DFT results

We ran DD-r2SCANH on a B_{C} center (site 2 of 4) in sodium tricyanomethanide (P-1, No. 2) (doped with 6.25% boron) and found that its calculated widest gap near the Fermi level is 3.633 eV, its calculated gap between filled and empty levels is 3.409 eV, its net spin moment of the cell is 1 μB and its largest spin moment on one atom is 0.434 μB.